Simulation summary

- Sr2TaO3N in Immm: DFT-HSE06 calculated band gap 1.84 eV
- GdIn17As6Se36 in P1, triclinic: r2SCAN+rVV10 shear modulus 10 GPa, Young's modulus 26 GPa